Simulation summary

[DFT-PBEsol] AuMnZrS₄ in Imma, #74: near-Fermi-level density of states (DOS, window half-width ≈ 0.4 eV) = 0.418 states/eV per atom, spin polarization P close to the Fermi level = 2.34 %, largest atomic spin magnetic moment = 3.184 μB
[DFT-PBEsol] sigma-Ta₂Al in P4₂/mnm, #136, biaxially strained by +2.4% in the (110) plane: near-Fermi-level density of states (DOS, window half-width ≈ 0.4 eV) = 0.647 states/eV per atom, strain energy = 19.95 meV/atom, mean biaxial stress (tension positive) = 7.681 GPa
[r2SCAN+rVV10] Nb₄MoGa in P4/mcc, #124: near-Fermi-level density of states (DOS, window half-width ≈ 0.4 eV) = 1.005 states/eV per atom
[BEEF-vdW] SrPd₄O₈ in R3̄m, #166, +3% (0001) biaxial strain, out-of-plane dimension fixed (remark: doubtful: the average over energy may be far from the value at the Fermi level itself, and can even change the other way): near-Fermi-level density of states (DOS, window half-width ≈ 0.4 eV) = 0.753 states/eV per atom
[mBEEF] Ti₈InC₄ in I4/m, #87: near-Fermi-level density of states (DOS, window half-width ≈ 0.4 eV) = 0.573 states/eV per atom
[rev-vdW-DF2] WV2CN2 in Fmmm, on the lattice of CrV2CN2: near-Fermi-level density of states (DOS, window half-width ≈ 0.4 eV) = 0.710 states/eV per atom
[DFT (LDA)] Nb₂SnReSe₈ in Cm, #8, +2.25% [010] uniaxial strain, lateral dimensions fixed: near-Fermi-level density of states (DOS, window half-width ≈ 0.4 eV) = 0.431 states/eV per atom
[DFT (r2SCAN)] Ba₃ScBi₂O₉ in P3̄m1, #164: near-Fermi-level density of states (DOS, window half-width ≈ 0.4 eV) = 0.100 states/eV per atom
[DFT (LDA)] UPd₂Ga₂ in I4/mmm, #139: near-Fermi-level density of states (DOS, window half-width ≈ 0.4 eV) = 1.748 states/eV per atom, largest atomic spin magnetic moment = 2.111 μB
[HSE06+D3(BJ)] ordered Mo₀.₅W₀.₅ZrS₄ in P3m1, #156: near-Fermi-level density of states (DOS, window half-width ≈ 0.4 eV) = 0.155 states/eV per atom
[DFT (LDA)] Mo₃Si₅C₈ in P3m1, #156: near-Fermi-level density of states (DOS, window half-width ≈ 0.4 eV) = 0.363 states/eV per atom
[WC] MoNi₅Si₆ in P4mm, #99: near-Fermi-level density of states (DOS, window half-width ≈ 0.4 eV) = 0.367 states/eV per atom
[DFT-PBEsol] Nb₃WTi₂C₆ in C2/m, #12: near-Fermi-level density of states (DOS, window half-width ≈ 0.4 eV) = 0.345 states/eV per atom
[r2SCAN+rVV10] TiSn3SSe7 in Pm, -2.4% biaxial strain in the (001) plane: near-Fermi-level density of states (DOS, window half-width ≈ 0.4 eV) = 0.233 states/eV per atom, strain energy = 11.75 meV/atom, mean biaxial stress (tension positive) = -3.306 GPa
[DFT-PBEsol] Sc4TiMnPt6 in P-3m1, on the lattice of Sc4TiMnNi6: near-Fermi-level density of states (DOS, window half-width ≈ 0.4 eV) = 0.707 states/eV per atom, spin polarization P close to the Fermi level = -1.43 %, largest atomic spin magnetic moment = 2.260 μB
[DFT-PBEsol] Ca₇Bi₃O₂ in I4/mmm, #139: near-Fermi-level density of states (DOS, window half-width ≈ 0.4 eV) = 0.427 states/eV per atom
[BEEF-vdW] Y₂ScZn₆Al₆ in Fmmm, #69: near-Fermi-level density of states (DOS, window half-width ≈ 0.4 eV) = 0.288 states/eV per atom
[DFT (r2SCAN)] ordered Hf₀.₂₅Zr₀.₇₅CoPdIn in P4̄3m, #215: near-Fermi-level density of states (DOS, window half-width ≈ 0.4 eV) = 0.334 states/eV per atom, spin polarization P close to the Fermi level = 31.49 %, largest atomic spin magnetic moment = 1.732 μB
[optPBE-vdW] ordered Zr₀.₅Ti₀.₅Pt₅P in I4/mmm, #139: near-Fermi-level density of states (DOS, window half-width ≈ 0.4 eV) = 0.531 states/eV per atom
[DFT-PBEsol] CdSnS₂ in Pmmm, #47, in the unit cell of SnPbS₂: near-Fermi-level density of states (DOS, window half-width ≈ 0.4 eV) = 0.095 states/eV per atom
[DFT-PBEsol] Ta₅WRu₆ in Immm, #71: near-Fermi-level density of states (DOS, window half-width ≈ 0.4 eV) = 0.540 states/eV per atom, Voigt–Reuss–Hill shear modulus = 113.0 GPa, polycrystalline Young's modulus (Hill) = 298.7 GPa, Poisson's ratio (Voigt–Reuss–Hill average) = 0.322, polycrystalline longitudinal sound velocity = 5.310 km/s, vt (polycrystal) = 2.719 km/s
[BEEF-vdW] IrAsO₄ in C2/c, #15: near-Fermi-level density of states (DOS, window half-width ≈ 0.4 eV) = 0.448 states/eV per atom
[hybrid DFT (HSE06)] ZrMo₃V₂N₆ in P3m1, #156: near-Fermi-level density of states (DOS, window half-width ≈ 0.4 eV) = 0.288 states/eV per atom
[DFT (r2SCAN)] Ni₂Au₃CuSn₆ in P3̄1c, #163, at 8 GPa: near-Fermi-level density of states (DOS, window half-width ≈ 0.4 eV) = 0.342 states/eV per atom
[r2SCAN+D3(BJ)-ATM] MgZrGa₆ in C2/m, #12, atomic ordering with P4/mmm symmetry: near-Fermi-level density of states (DOS, window half-width ≈ 0.4 eV) = 0.368 states/eV per atom
[AM05] CrNi₃Te₄ in R3m, #160, 120° magnetic spiral: near-Fermi-level density of states (DOS, window half-width ≈ 0.4 eV) = 0.832 states/eV per atom, largest atomic spin magnetic moment = 0.332 μB
[hybrid DFT (HSE06)] Ag₃Rh₃Ir₆Al₄ in Cm, #8, at 4 GPa: near-Fermi-level density of states (DOS, window half-width ≈ 0.4 eV) = 0.571 states/eV per atom
[DFT (LDA)] CaAs in P6̄2m, #189: near-Fermi-level density of states (DOS, window half-width ≈ 0.4 eV) = 0.147 states/eV per atom
[DFT (r2SCAN)] Ba₃FeSn₂O₉ in P3̄m1, #164, +1.6% [112̄0] uniaxial strain, lateral dimensions fixed: near-Fermi-level density of states (DOS, window half-width ≈ 0.4 eV) = 0.124 states/eV per atom, spin polarization P close to the Fermi level = 71.66 %, largest atomic spin magnetic moment = 3.536 μB, strain energy = 2.565 meV/atom, σ (uniaxial, tension positive) = 4.200 GPa
[SCAN] ordered Ga₁.₅Al₁.₅N₂As in P3m1, #156: near-Fermi-level density of states (DOS, window half-width ≈ 0.4 eV) = 0.111 states/eV per atom
[GFN1-xTB (tight binding)] SnPt₃S₄Se₄ in P3m1, #156, at 0.5 GPa: near-Fermi-level density of states (DOS, window half-width ≈ 0.4 eV) = 0.456 states/eV per atom
[DFT-PBEsol] PdRu₆Sn₄ in P3m1, #156, at 9 GPa: near-Fermi-level density of states (DOS, window half-width ≈ 0.4 eV) = 0.962 states/eV per atom, largest atomic spin magnetic moment = 0.021 μB